[PBEsol] Zn4SSe3 (I-42m, #121): electron effective mass m* = 0.11 mₑ